DFT results

According to DFT-PBEsol, InFe7N2 (#225) (+0.75% (001) biaxial strain) has a computed band gap E_g of 0.00 eV.